{"compound": "Na₂LiCe₃S₆", "space_group": "C2/m, no. 12", "method": "PBEsol", "highest zone-centre vibration of the computed cell [cm⁻¹]": 251.9, "largest spin moment on one atom [μB]": 0.875, "energy of mixing from NaCeS2 and LiCeS2 in the R-3m structure [meV/atom]": 8.617}
{"compound": "ScPdAg", "space_group": "I4mm, no. 107", "system": "same cell size and shape as ScAuAg", "method": "r2SCAN", "mean distance to the nearest neighbour [Å]": 2.840, "mean distance from the Pd site to its 10 nearest neighbours [Å]": 2.901}
{"compound": "Pd₂SO", "space_group": "Fmmm, no. 69", "method": "PBEsol", "energy of formation [eV per atom]": -0.4}
{"compound": "CrFeCoGaC", "space_group": "Pmmm", "method": "PBEsol", "density of states within about 0.4 eV of the Fermi level [states/eV per atom]": 0.910, "spin polarisation near the Fermi level [%]": -11.07, "highest zone-centre vibration of the computed cell [cm⁻¹]": 796.5, "largest spin moment on one atom [μB]": 1.084, "energy of mixing from CrCo2GaC and CrFe2GaC in the P4/mmm structure [meV/atom]": 5.981}